| Crystal | Space group | System | Functional | Remark | Result |
|---|---|---|---|---|---|
| RbBeCl3 | C2/m | neutral Cl interstitial, 30-atom cell | DFT (PBEsol) | - | net spin moment of the cell 1 μB; largest spin moment on one atom 0.322 μB |
| DyOs<sub>2</sub>Si<sub>2</sub> (dysprosium osmium silicide) | I4/mmm | substitutional iron impurity at the osmium site (Fe<sub>Os</sub>), 25% Fe-doped | HSE06 hybrid DFT | - | density of states within about 0.4 eV of the Fermi level 0.340 states/eV per atom; spin polarisation near the Fermi level 4.45 %; net spin moment of the cell 11.85 μB; largest spin moment on one atom 5.039 μB |
| Ga<sub>5</sub>InTeSeS<sub>4</sub> | Cm | - | r²SCAN+D3(BJ) | - | density 4.510 g/cm³; mean distance to the nearest neighbour 2.381 Å; lattice constant a 16.39 Å; lattice constant b 3.745 Å; lattice constant c 11.86 Å; β of the conventional cell 126.2 ° |
| W<sub>3</sub>B<sub>2</sub> (tungsten boride) | P4/mbm | substitutional gallium impurity at the boron site (Ga<sub>B</sub>), 1 out of 12 | r2SCAN meta-GGA | - | density of states within about 0.4 eV of the Fermi level 0.427 states/eV per atom |
| Hf<sub>4</sub>NiPtSi<sub>6</sub> (hafnium nickel platinum silicide) | Fmm2 | - | DFT (PBEsol) | - | volume 15.8 Å³/atom |
| Ti5Pt5Ge3Si2 | Cm | P substituting for Si (site 2 of 2), 1 in 6 | r2SCAN meta-GGA | doubtful | net spin moment of the cell 1 μB; largest spin moment on one atom 0.309 μB |
| intermetallic Ta<sub>8</sub>Mo | I4/mmm | neutral interstitial carbon (C<sub>i</sub>), 27-atom simulation cell | r2SCAN meta-GGA | - | largest shift of a host atom 0.388 Å |
| (001) intermetallic Hf<sub>2</sub>PtGa<sub>2</sub> surface | C2/m | 8.6 Å thick film | DFT (PBEsol) | - | surface energy 1.95 J/m2 |
| BaIr8P4 | I4/m | (110) surface, 22.0 Å film | HSEsol | - | calculated band gap 0.00 eV |
| SrCa<sub>2</sub>Te<sub>3</sub> (strontium calcium telluride) | Immm | (010) slab, 9.6 Å thick film | HSE03 | - | electron affinity 2.49 eV |
| YCoSi (yttrium cobalt silicide) | P4/nmm | (100) slab, 9.8 Å thick film | DFT-LDA | - | work function 3.60 eV |
| Pd<sub>3</sub>Pt<sub>3</sub>Ge<sub>2</sub>Si | P3 | neutral silicon-on-germanium antisite defect (Si<sub>Ge</sub>) (3-fold site), 27-atom host supercell, chemical potentials taken from the elemental phases | r2SCAN meta-GGA | doubtful: it includes the strain energy of another functional's geometry | formation energy -0.61 eV |
| ordered GaP<sub>0.625</sub>Sb<sub>0.375</sub> | R3 | neutral interstitial phosphorus (P<sub>i</sub>), 32-atom host supercell, chemical potentials taken from the elemental phases | HSE06 hybrid DFT | doubtful: it includes the strain energy of another functional's geometry | formation energy 2.35 eV |
| BaZnAlSi<sub>2</sub> (barium zinc aluminum silicide) | I-4m2 | neutral missing aluminum atom (V<sub>Al</sub>), 25-atom host supercell, chemical potentials taken from the elemental phases | optPBE-vdW | doubtful: it includes the strain energy of another functional's geometry | formation energy -0.22 eV |
| Y<sub>2</sub>RuNi<sub>3</sub>P<sub>4</sub> (yttrium ruthenium nickel phosphide) | P-4m2 | - | r2SCAN meta-GGA | - | lattice constant a 3.974 Å; lattice constant c 9.193 Å |
| Ti4Ta3NbC8 | P-1 | neutral Nb-on-Ta antisite (site 1 of 2), 32-atom cell, from the pure elements | r²SCAN+SOC | doubtful: it includes the strain energy of another functional's geometry | formation energy 0.20 eV |
| (110) intermetallic Mn<sub>2</sub>FeAl<sub>3</sub> surface | P4/mmm | 8.0 Å thick film | SevenNet-0 (machine-learned potential) | - | surface energy 1.71 J/m2 |
| ZrNi<sub>2</sub>Si<sub>2</sub> (zirconium nickel silicide) | I4/mmm | substitutional copper impurity at the nickel site (Cu<sub>Ni</sub>), 1 out of 10 | DFT-LDA | doubtful: it includes the strain energy of another functional's geometry | substitution energy 0.76 eV |
| Mg2Cu3Zn | P63/mmc | neutral Zn-on-Cu antisite, 36-atom cell | SG4 | - | density of states within about 0.4 eV of the Fermi level 0.335 states/eV per atom |
| MgHfN<sub>2</sub> (magnesium hafnium nitride) | I4<sub>1</sub>/amd | - | r²SCANh | - | calculated widest gap near the Fermi level 1.857 eV; calculated gap between filled and empty levels 1.857 eV |
| HgHI | P1 | 2D form, 1-layer | rev-vdW-DF2 | - | mean electron effective mass 0.29 m_e |
| Sc<sub>3</sub>RhAl<sub>3</sub>Si<sub>2</sub> (scandium rhodium aluminum silicide) | P-62m | (10-10) slab, 5.7 Å thick film | vdW-DF-cx | doubtful: it includes the strain energy of another functional's geometry | surface energy 1.86 J/m2 |
| Ba<sub>2</sub>Pd<sub>6</sub>SnSb (barium palladium tin antimonide) | C2/m | - | HSE06 hybrid DFT | - | density of states within about 0.4 eV of the Fermi level 0.343 states/eV per atom |
| (100) intermetallic TiIr<sub>2</sub>Ga surface | I4/mmm | 6.1 Å thick film | r²SCAN+SOC | - | surface energy 2.62 J/m2 |